(10-10) α-quartz SiO2 bearing 7.6 vicinal OH groups per nm², etch step (*O)Si(OH)3 + H2O(g) + H2O(g) → *OH + H2O(g) + Si(OH)4(g) (H2O breaking the last Si-O back bond, with a second H2O as the proton's relay; once the site has reacted with 2 H2O), cell area 1.31 nm² / HSE06-D3(BJ)//r2SCAN+rVV10 with a ωB97M-V cluster correction (remark: not checked against measurements; a better way to the gas may need less; other bonds change too) / energy required to desorb both gaseous products 1.74 eV
(10-10) surface of β-Si3N4 terminated by NH2 (4.5 nm⁻²) and NH (4.5 nm⁻²), etch step (*N)3Si(NH2) + HF(g) + H2O(g) → (*N)3SiF + H2O(g) + NH3(g) (HF replacing NH2, with H2O as the proton's relay), cell area 1.32 nm² / HSE06-D3(BJ)//r2SCAN+rVV10 (remark: not checked against measurements; a better way to the gas may need less) / energy required to desorb both gaseous products 1.05 eV